First-principles data

crystal	symmetry	method	result
Sr<sub>2</sub>Ag<sub>4</sub>ZnIn<sub>3</sub>	#115	DFT (r2SCAN)	unscreened intraband plasma energy 5.23 eV; minimum unscreened ħω_p over polarizations 4.37 eV; first (lowest) plasmon energy 9.49 eV; plasmonic figure of merit −ε′/ε″ at 633 nm 1.4; α<sub>s</sub> (opaque sample) 25 %; daylight transmission at 10 nm thickness 39 %
La<sub>6</sub>SnP<sub>2</sub>Te<sub>3</sub>	#12	r2SCAN+rVV10	unscreened intraband plasma energy 2.99 eV; minimum unscreened ħω_p over polarizations 2.50 eV; first (lowest) plasmon energy 14.06 eV; α<sub>s</sub> (opaque sample) 67 %; daylight transmission at 10 nm thickness 54 %; hyperbolic bandwidth 0.00 eV
YSc<sub>4</sub>S<sub>5</sub>	#71	DFT (r2SCAN)	unscreened intraband plasma energy 6.30 eV; minimum unscreened ħω_p over polarizations 6.20 eV; first (lowest) plasmon energy 2.83 eV; width Δ(ħω) of the transparency band above the plasmon 0.00 eV; plasmonic figure of merit −ε′/ε″ at 633 nm 2.9; α<sub>s</sub> (opaque sample) 26 %
Ca<sub>2</sub>NiCu<sub>2</sub>	#71	DFT (r2SCAN)	unscreened intraband plasma energy 4.72 eV; minimum unscreened ħω_p over polarizations 3.76 eV; first (lowest) plasmon energy 7.29 eV; plasmonic figure of merit −ε′/ε″ at 633 nm 0.61; α<sub>s</sub> (opaque sample) 39 %; daylight transmission at 10 nm thickness 37 %
LaPd<sub>5</sub>	#191	DFT (r2SCAN)	unscreened intraband plasma energy 4.00 eV; minimum unscreened ħω_p over polarizations 3.73 eV; first (lowest) plasmon energy 7.76 eV; plasmonic figure of merit −ε′/ε″ at 633 nm 0.10; α<sub>s</sub> (opaque sample) 40 %; daylight transmission at 10 nm thickness 21 %
Y<sub>2</sub>SiSe	#141	DFT (r2SCAN)	unscreened intraband plasma energy 1.84 eV; first (lowest) plasmon energy 15.67 eV; α<sub>s</sub> (opaque sample) 60 %; daylight transmission at 10 nm thickness 43 %; hyperbolic bandwidth 0.00 eV; ⟨ε<sub>2</sub>^inter⟩ (800–2500 nm) 15
Ba<sub>2</sub>Pd<sub>4</sub>AuGa<sub>3</sub>	#115	DFT (r2SCAN)	unscreened intraband plasma energy 4.38 eV; minimum unscreened ħω_p over polarizations 2.93 eV; first (lowest) plasmon energy 10.92 eV; plasmonic figure of merit −ε′/ε″ at 633 nm 0.46; α<sub>s</sub> (opaque sample) 38 %; daylight transmission at 10 nm thickness 38 %
KTi3Bi5	P6/mmm	r2SCAN+rVV10	unscreened intraband plasma energy 3.87 eV; minimum unscreened ħω_p over polarizations 1.09 eV; first (lowest) plasmon energy 13.90 eV; α<sub>s</sub> (opaque sample) 52 %; daylight transmission at 10 nm thickness 35 %; hyperbolic bandwidth 0.24 eV
YPt<sub>6</sub>Ga<sub>4</sub>	#187	DFT (r2SCAN)	unscreened intraband plasma energy 3.82 eV; minimum unscreened ħω_p over polarizations 3.70 eV; first (lowest) plasmon energy 15.52 eV; α<sub>s</sub> (opaque sample) 44 %; daylight transmission at 10 nm thickness 24 %; hyperbolic bandwidth 0.00 eV
TaMo<sub>2</sub>	#139	DFT (r2SCAN)	unscreened intraband plasma energy 6.94 eV; minimum unscreened ħω_p over polarizations 6.48 eV; first (lowest) plasmon energy 10.83 eV; plasmonic figure of merit −ε′/ε″ at 633 nm 0.00; α<sub>s</sub> (opaque sample) 36 %; daylight transmission at 10 nm thickness 18 %
Ba2AuS	Pmmn	r2SCAN+rVV10	unscreened intraband plasma energy 2.51 eV; minimum unscreened ħω_p over polarizations 1.52 eV; first (lowest) plasmon energy 1.96 eV; width Δ(ħω) of the transparency band above the plasmon 0.43 eV; α<sub>s</sub> (opaque sample) 65 %; daylight transmission at 10 nm thickness 90 %
Hf3Nb3Al2	Pmmm	DFT (r2SCAN)	unscreened intraband plasma energy 3.52 eV; minimum unscreened ħω_p over polarizations 2.98 eV; first (lowest) plasmon energy 17.51 eV; α<sub>s</sub> (opaque sample) 40 %; daylight transmission at 10 nm thickness 18 %; hyperbolic bandwidth 0.00 eV
BaCuGe	#198	DFT (r2SCAN)	unscreened intraband plasma energy 1.88 eV; first (lowest) plasmon energy 0.99 eV; width Δ(ħω) of the transparency band above the plasmon 0.00 eV; α<sub>s</sub> (opaque sample) 52 %; daylight transmission at 10 nm thickness 26 %; ⟨ε<sub>2</sub>^inter⟩ (800–2500 nm) 21
Sr2Sn3Bi3	P-62m	r2SCAN+rVV10	unscreened intraband plasma energy 2.72 eV; minimum unscreened ħω_p over polarizations 2.05 eV; first (lowest) plasmon energy 12.63 eV; α<sub>s</sub> (opaque sample) 46 %; daylight transmission at 10 nm thickness 13 %; hyperbolic bandwidth 0.00 eV
Sc<sub>2</sub>Zr<sub>2</sub>Ag	#139	DFT (r2SCAN)	unscreened intraband plasma energy 3.62 eV; minimum unscreened ħω_p over polarizations 3.01 eV; first (lowest) plasmon energy 13.71 eV; plasmonic figure of merit −ε′/ε″ at 633 nm 0.45; α<sub>s</sub> (opaque sample) 37 %; daylight transmission at 10 nm thickness 30 %
Dy<sub>3</sub>Tl<sub>5</sub>	#63	DFT (r2SCAN)	unscreened intraband plasma energy 3.29 eV; minimum unscreened ħω_p over polarizations 3.13 eV; first (lowest) plasmon energy 11.29 eV; plasmonic figure of merit −ε′/ε″ at 633 nm 0.28; α<sub>s</sub> (opaque sample) 37 %; daylight transmission at 10 nm thickness 22 %
Cu3Si	Fm-3m	DFT (r2SCAN)	unscreened intraband plasma energy 7.90 eV; first (lowest) plasmon energy 1.72 eV; width Δ(ħω) of the transparency band above the plasmon 0.00 eV; α<sub>s</sub> (opaque sample) 33 %; daylight transmission at 10 nm thickness 26 %; ⟨ε<sub>2</sub>^inter⟩ (800–2500 nm) 2.4
KBaPb4	F-43m	DFT (r2SCAN)	unscreened intraband plasma energy 6.26 eV; first (lowest) plasmon energy 10.36 eV; plasmonic figure of merit −ε′/ε″ at 633 nm 2.0; α<sub>s</sub> (opaque sample) 23 %; daylight transmission at 10 nm thickness 52 %; ⟨ε<sub>2</sub>^inter⟩ (800–2500 nm) 20
Ca<sub>2</sub>Pt<sub>3</sub>CuSi<sub>4</sub>	#115	DFT (r2SCAN)	unscreened intraband plasma energy 4.90 eV; minimum unscreened ħω_p over polarizations 2.83 eV; first (lowest) plasmon energy 17.35 eV; plasmonic figure of merit −ε′/ε″ at 633 nm 0.91; α<sub>s</sub> (opaque sample) 33 %; daylight transmission at 10 nm thickness 40 %
MgNi<sub>5</sub>Zn<sub>4</sub>	#123	DFT (r2SCAN)	unscreened intraband plasma energy 5.63 eV; minimum unscreened ħω_p over polarizations 5.46 eV; first (lowest) plasmon energy 14.23 eV; plasmonic figure of merit −ε′/ε″ at 633 nm 0.59; α<sub>s</sub> (opaque sample) 37 %; daylight transmission at 10 nm thickness 36 %
ScNi2Ge3	I4/mmm	DFT (r2SCAN)	unscreened intraband plasma energy 4.30 eV; minimum unscreened ħω_p over polarizations 3.67 eV; first (lowest) plasmon energy 16.97 eV; α<sub>s</sub> (opaque sample) 43 %; daylight transmission at 10 nm thickness 24 %; hyperbolic bandwidth 0.00 eV
La<sub>2</sub>Sn<sub>5</sub>	#65	DFT (r2SCAN)	unscreened intraband plasma energy 3.46 eV; minimum unscreened ħω_p over polarizations 2.46 eV; first (lowest) plasmon energy 13.68 eV; plasmonic figure of merit −ε′/ε″ at 633 nm 0.44; α<sub>s</sub> (opaque sample) 31 %; daylight transmission at 10 nm thickness 21 %
AgAu14Al	P4/mmm	DFT (r2SCAN)	unscreened intraband plasma energy 7.11 eV; minimum unscreened ħω_p over polarizations 7.01 eV; plasmonic figure of merit −ε′/ε″ at 633 nm 3.5; α<sub>s</sub> (opaque sample) 21 %; daylight transmission at 10 nm thickness 57 %; hyperbolic bandwidth 0.00 eV
CaSc(BO<sub>3</sub>)<sub>2</sub>	#148	DFT (r2SCAN)	unscreened intraband plasma energy 1.18 eV; minimum unscreened ħω_p over polarizations 0.49 eV; α<sub>s</sub> (opaque sample) 89 %; daylight transmission at 10 nm thickness 91 %; hyperbolic bandwidth 0.00 eV; ⟨ε<sub>2</sub>^inter⟩ (800–2500 nm) 2.9
Fe4ZnGaC2	P-6m2	DFT (r2SCAN)	unscreened intraband plasma energy 2.33 eV; minimum unscreened ħω_p over polarizations 0.70 eV; first (lowest) plasmon energy 13.44 eV; α<sub>s</sub> (opaque sample) 47 %; daylight transmission at 10 nm thickness 19 %; hyperbolic bandwidth 0.07 eV
YZrRh	#189	DFT (r2SCAN)	unscreened intraband plasma energy 3.15 eV; minimum unscreened ħω_p over polarizations 2.71 eV; first (lowest) plasmon energy 8.45 eV; plasmonic figure of merit −ε′/ε″ at 633 nm 0.01; α<sub>s</sub> (opaque sample) 47 %; daylight transmission at 10 nm thickness 33 %
Ba<sub>2</sub>SrGa<sub>2</sub>Sn<sub>2</sub>	#71	DFT (r2SCAN)	unscreened intraband plasma energy 2.12 eV; minimum unscreened ħω_p over polarizations 0.91 eV; first (lowest) plasmon energy 10.58 eV; interband absorption onset energy 0.43 eV; α<sub>s</sub> (opaque sample) 56 %; daylight transmission at 10 nm thickness 25 %
Y<sub>2</sub>Ir<sub>3</sub>CuSi<sub>4</sub>	#115	DFT (r2SCAN)	unscreened intraband plasma energy 4.37 eV; minimum unscreened ħω_p over polarizations 2.63 eV; first (lowest) plasmon energy 18.92 eV; plasmonic figure of merit −ε′/ε″ at 633 nm 0.74; α<sub>s</sub> (opaque sample) 38 %; daylight transmission at 10 nm thickness 38 %
ScNiRuIn	#47	DFT (r2SCAN)	unscreened intraband plasma energy 2.88 eV; minimum unscreened ħω_p over polarizations 2.51 eV; first (lowest) plasmon energy 13.22 eV; plasmonic figure of merit −ε′/ε″ at 633 nm 0.09; α<sub>s</sub> (opaque sample) 44 %; daylight transmission at 10 nm thickness 28 %
NbW4Cr	P4/mmm	DFT (r2SCAN)	unscreened intraband plasma energy 6.65 eV; minimum unscreened ħω_p over polarizations 6.16 eV; α<sub>s</sub> (opaque sample) 36 %; daylight transmission at 10 nm thickness 16 %; hyperbolic bandwidth 0.00 eV; ⟨ε<sub>2</sub>^inter⟩ (800–2500 nm) 35
Zr<sub>3</sub>Bi	#123	DFT (r2SCAN)	unscreened intraband plasma energy 4.04 eV; first (lowest) plasmon energy 16.37 eV; plasmonic figure of merit −ε′/ε″ at 633 nm 0.02; α<sub>s</sub> (opaque sample) 41 %; daylight transmission at 10 nm thickness 23 %; hyperbolic bandwidth 0.00 eV
Ca<sub>2</sub>PdAu<sub>3</sub>Ga<sub>4</sub>	#115	DFT (r2SCAN)	unscreened intraband plasma energy 5.17 eV; minimum unscreened ħω_p over polarizations 2.65 eV; first (lowest) plasmon energy 11.46 eV; plasmonic figure of merit −ε′/ε″ at 633 nm 0.98; α<sub>s</sub> (opaque sample) 28 %; daylight transmission at 10 nm thickness 31 %